Formula & Space group & System & Functional & Remark & Result \\
\hline
a free film of layered hexagonal (P63/mmc) GaN & - & bare, from bulk and surface energies alone & r2SCAN on r2SCAN+rVV10 geometries & the same calculation in r2SCAN+rVV10 missed its lab check; rough under about 2 nm & thickness below which it is more stable than the wurtzite (P63mc) phase (at that phase's density) 0.84 nm \\
the aqueous cleavage of the Si-N bond of Si(NH2)2(OH)-NHSiH3 (a cluster model of silicon nitride) by HF & - & no further explicit waters, etchant at 1 mol/L, associative path & ωB97M-V/C-PCM//B3LYP-D4 & this method missed its lab check; the change with temperature is unreliable; probably overstates the barrier, as another protonated group would leave first; ωB97M-V's Si-N barriers are far below those from measured etch rates & log10 of the pseudo-first-order Eyring rate constant per bond in s⁻¹ at 80 °C and 1 mol/L etchant -5.4 \\
gas-phase ligand-exchange reaction SiH(CH$_{3}$)$_{3}$ + GeH$_{4}$ → SiH$_{2}$(CH$_{3}$)$_{2}$ + GeH$_{3}$CH$_{3}$ & - & - & CCSD(T)//ωB97X-D3(BJ) & not checked against measurements & molar reaction enthalpy Δ$_{r}$H at T = 298 K 14.6 kJ/mol \\
fcc nickel & - & (Zr$_{\mathrm{Ni}}$ + V$_{\mathrm{Ni}}$) complex, at the energy minimum of the migration path & PBEsol & - & m$_{loc}$ (solute) -0.2 μ_B; change in total magnetic moment due to the defect -4.3 μ_B \\
bare W(110) & - & B atom (in B2H5; bonded to 4 H and B) of the adsorbed product of the step B2H6 → H* + B2H5* (B2H6 dissociates at its B-H bond), coverage 0.88 per nm² & PBEsol ΔSCF on r2SCAN+rVV10 geometries & not checked against measurements; the product may have lower forms & B 1s binding energy shift with respect to B bound to 4 H and another B in gaseous B$_{2}$H$_{6}$ (adsorbate-free surface's work function added) -3.51 eV \\
baddeleyite (zirconium(IV) oxide) & - & (C$_{\mathrm{O}}$ + F$_{\mathrm{O}}$) complex, charge 0, spin 1/2, on the O site with 4 Zr at a mean 2.21 Å and the O site with 3 Zr at a mean 2.09 Å, about C1 symmetry, nucleus: O with 4 Zr at 2.14 to 2.30 Å, 2.75 Å from the atom with the most spin & HSE06 & this charge is never the stable one & ¹⁷O principal hyperfine coupling constant (smallest in magnitude) -6.65 MHz; ¹⁷O HFC principal value A$_{ii}$ (second largest in magnitude) -6.86 MHz; oxygen-17 hyperfine interaction tensor eigenvalue farthest from zero -23.9 MHz; A$_{iso}$^core(¹⁷O) 4.36 MHz \\
wurtzite AlN & P63mc & C on N's site next to Y on Al's site, charge 0, spin 1/2, about C3v symmetry, nucleus: Al with 4 N at 1.88 to 1.89 Å, 4.19 Å from the atom with the most spin, mean of 6 alike & HSE06 & the isotropic part lacks core polarization & ²⁷Al principal hyperfine constant A$_{ii}$ (smallest in magnitude) 0.04 MHz; intermediate-magnitude principal value of the ²⁷Al hyperfine tensor 0.42 MHz; largest-magnitude principal component of A(²⁷Al) 1.71 MHz \\
WOF$_{4}$ + PH$_{3}$ → WO(PH$_{2}$)F$_{3}$ + HF protolysis transition state in the gas phase & - & singlet PES & ωB97X-D3(BJ) & - & absolute value of the imaginary frequency 1089 1/cm; Hirshfeld partial charge summed over the first reactant's atoms -0.22 e \\
reaction Sc(acac)3* → Sc(acac)2* + acac* on Al/Sc-terminated Al3Sc(111) precovered with 4.9 CH3 per nm² & - & 2.03 nm² cell, acac: acetylacetonate & harmonic transition-state theory on rev-vdW-DF2 & this method missed its lab check on clean surfaces' barriers; DFT didn't follow the whole path; may be too fast, as any rise to the separated fragments isn't counted & log10(k$_{1}$/s⁻¹), forward step, T = 200 °C 2.6; log10(k$_{1}$/s⁻¹), forward step, T = 300 °C 4.5; log10(k$_{1}$/s⁻¹), forward step, T = 400 °C 5.8; decadic logarithm of the reactive sticking coefficient at 300 °C in the absence of blocking by the layer -5.6 \\
Rh(PF$_{3}$) adsorbed on Rh(111) already carrying 6.0 P adatoms per square nanometre & - & cell cross-section 1.01 nm^2 & RPBE//rev-vdW-DF2 & the same calculation in rev-vdW-DF2 missed its lab check on clean surfaces & formation energy w.r.t. Rh(s) + HF(g) + PH$_{3}$(g) + H$_{2}$(g) -2.18 eV \\
bixbyite diindium trioxide & Ia$\bar{3}$ & Ag$_{\mathrm{In}}$, on In bonded to 6 O at 2.19 Å on average, magnetization 0 μB per cell at charge 0 and 1 μB per cell at charge -1 & HSE06 & - & generalized coordinate change ΔQ, charge states 0/-1 2.03 amu^½ Å; max. atomic displacement, 0/-1 0.20 angstrom \\
single Mn atom adsorbed on the Cu(110) surface at a biaxial tensile strain of 3% & - & - & transition-state theory on RPBE with r2SCAN+rVV10's prefactor & not checked against measurements; the adatom is metastable, as it's lower once it enters or rearranges the surface & single-path hopping rate in the most favourable direction at 25 °C 1.9e+10 s⁻¹; single-path hopping rate in the most favourable direction at 100 °C 4.7e+10 s⁻¹ \\
Co(tmeda)Cl2 adsorbed on Si-terminated CoSi2(111) & - & tmeda: tetramethylethylenediamine & rev-vdW-DF2 & some starts fell apart, so it may be short-lived & minimum bond length from adsorbed-species nitrogen to surface silicon 2.21 angstrom \\
Si(110) with a single hydrogen atom chemisorbed on each first-layer silicon atom & - & etch step (*Si)(*SiH)2Si• + XeF2(g) → (*Si)(*SiH)2SiF + XeF(g) (the dangling bond taking F from XeF2), supercell cross-section 1.25 nm² & HSE06-D3(BJ)//r2SCAN+rVV10 & this method missed its lab check on barriers; a barrierless path may exist; other bonds change too; semilocal DFT tends to lower or remove radicals' barriers & ΔE‡_rev (adsorbed products → TS) 6.01 eV; max(E$_{later}$ − E$_{earlier}$) over all pairs of states on the reaction pathway, desorption included 2.96 eV \\
zinc blende Al0.75Sc0.25N with Mg on 8.33% of the cation sites and Zr on 8.33% of the cation sites & - & stress-free, one quasi-random Al28Sc12Zr4Mg4N48 cell & r2SCAN+rVV10 & - & CN_eff(Zr) 3.9; d$_{mean}$(Zr), bond length 2.059 angstrom; CN_eff(N) 3.8; d$_{mean}$(N), bond length 1.964 angstrom \\
clean tetragonal SrTiO$_{3}$(001) with TiO$_{2}$ as the outermost layer & - & etch step CH2F2(g) → CH2F (on 1 O and 1 Ti) + F (on 1 Ti) (CH2F2 breaking its C-F bond), 1.21 nm^2 surface supercell & transition-state theory on rev-vdW-DF2//r2SCAN+rVV10 & not checked against measurements & log10 of the rate per empty site in s⁻¹ for gas-phase reactant at 1 Torr crossing the barrier at 25 °C -11.1; log10 of the rate per empty site in s⁻¹ for gas-phase reactant at 1 Torr crossing the barrier at 250 °C -5.9; log10 of the rate per empty site in s⁻¹ for gas-phase reactant at 1 Torr crossing the barrier at 600 °C -2.9; log10(k/s⁻¹) from the adsorbed state at 25 °C -7.1; log10(k/s⁻¹) from the adsorbed state at 250 °C 1.3; log10(k/s⁻¹) from the adsorbed state at 600 °C 5.8 \\
rock-salt magnesium monoxide & - & (N$_{\mathrm{O}}$ + H$_{\mathrm{i}}$) complex, charge -1, spin 1/2, about Cs symmetry, nucleus: Mg with 1 H at 1.85 Å, 1 N at 2.03 Å and 5 O at 2.09 to 2.26 Å, 1.85 Å from the atom with the most spin & HSE06 & this charge is never the stable one & ²⁵Mg quadrupolar coupling constant C$_{Q}$ -10.0 MHz; EFG asymmetry (V$_{xx}$ − V$_{yy}$)/V$_{zz}$ 0.14; site spin magnetisation (Voronoi-cell integration) 0.000 electrons; site-projected net spin of p character (PAW sphere) 0.001 electrons; d contribution to the site's PAW-sphere spin magnetisation 0.002 electrons \\
elementary step AlH$_{2}$(N(CH$_{3}$)$_{2}$)* → AlH(N(CH$_{3}$)$_{2}$)* + H* over the Al/Ru-terminated RuAl(110) slab & - & - & harmonic transition-state theory on rev-vdW-DF2 & this method missed its lab check on barriers & log10(k$_{1}$/s⁻¹), forward step, T = 200 °C 12.4; log10(k$_{1}$/s⁻¹), forward step, T = 300 °C 12.5; log10(k$_{1}$/s⁻¹), forward step, T = 400 °C 12.7; log10 of the reactive sticking coefficient at 300 °C 0.0 \\
hydroxylated α-cristobalite SiO$_{2}$(101) with 4.9 single silanols per nm² & - & reaction O-H* + Mn(iPr-amd)2 → O-Mn(iPr-amd)* + HiPr-amd (first ligand exchange; iPr-amd = N,N'-diisopropylacetamidinato), periodic surface cell, 1.63 nm² & transition-state theory on ωB97M-V//r2SCAN+rVV10 & r2SCAN+rVV10 missed its lab check on barriers; a lower path may exist; a second program differs on some of this step's energies; the products lie above the transition state & log10(k/s⁻¹) from the adsorbed state at 100 °C 11.4; log10(k/s⁻¹) from the adsorbed state at 200 °C 11.7; log10(k/s⁻¹) from the adsorbed state at 300 °C 11.9; log10(k/s⁻¹) from the adsorbed state at 400 °C 12.1 \\
a-InGaZnO (In:Ga:Zn = 1:3:6) & - & O atom (neighbours Ga at 1.80 Å (which has 4 O), Zn at 1.91 Å (4 O), Zn at 1.92 Å (5 O); 3.78 Å from the defect) at an O vacancy (charge 0; the missing O was bonded to 2 Ga and 1 Zn; nearest metals Ga at 1.0 Å, Ga at 2.0 Å, Zn at 2.4 Å, Zn at 3.1 Å and Zn at 3.6 Å) & LAK ΔSCF on r2SCAN geometries & not checked against measurements; a learned potential made the glass & ΔE$_{B}$(O 1s) with respect to the pristine-film O average -0.07 eV \\
transition state of the gas-phase ligand exchange Ta(N(CH3)2)5 + SiH2Cl2 → Ta(N(CH3)2)4Cl + SiH2ClN(CH3)2 & - & step 1 of 2 on the singlet surface & ωB97X-D3(BJ) & - & Si–N separation for the bond created by the reaction 2.80 angstrom; bond order (Mayer) of the Si–N bond formed on going from reactants to products 0.14 \\
glassy Ga$_{2}$O$_{3}$ & - & Ga atom (bonded to 4 O; 2.32 Å from the defect) at interstitial H (charge -1; as H on metal; nearest metals Ga at 1.6 Å, Ga at 2.3 Å, Ga at 3.0 Å, Ga at 3.1 Å and Ga at 3.2 Å) & LAK on r2SCAN geometries & such values missed their lab check; a learned potential made the glass; usually not the lowest form at this charge & ⁷¹Ga quadrupolar coupling constant C_Q -18.5 MHz \\
transition state for diffusion of N into the Mo/Si-terminated tetragonal MoSi2(110) surface & - & 5.6×10¹⁴ N atoms/cm² adlayer (3 per cell), weakest-bound atom, others on the surface, between most stable sites at ≤ 2.15 Å and 2.15–4.3 Å depth & rev-vdW-DF2 & - & maximum displacement d$_{max}$ of any host atom in response to all N in the supercell 1.26 angstrom; lattice distortion energy of the host per cell, induced by all N atoms together 3.54 eV \\
rutile tin(IV) oxide & P4$_{2}$/mnm & (Al$_{\mathrm{Sn}}$ + F$_{\mathrm{O}}$) complex, charge +1, spin 1/2, about Cs symmetry, nucleus: Sn with 6 O at 2.06 to 2.07 Å, 4.62 Å from the atom with the most spin & DD-PBE0 on HSE06 geometries & the isotropic part lacks core polarization & isotropic ¹¹⁹Sn hyperfine coupling constant A$_{iso}$ 14.3 MHz; anisotropic ¹¹⁹Sn hyperfine coupling constant b (A∥ = a + 2b) 0.36 MHz \\